When GaSb (P = 4 GPa) is calculated with HSE06, the calculated band gap is 1.10 eV. In the lab, GaSb (sphalerite, F-43m) at ambient pressure shows a band gap of 0.7 eV.

When SrAgSCl [P4/nmm, #129] is calculated with HSE06, the calculated band gap is 2.15 eV.